DFT results

GGA-PBEsol predicts that BaPtInSn2 (space group Imm2) (+1.6% equibiaxial strain in (001)) has a near-Fermi-level density of states (DOS, window half-width ≈ 0.2 eV) of 0.418 states/eV per atom, an energy difference ΔE with respect to the unstrained lattice of 3.776 meV atom⁻¹ and an average of the two in-plane principal stresses (tension taken as positive) of 1.391 GPa.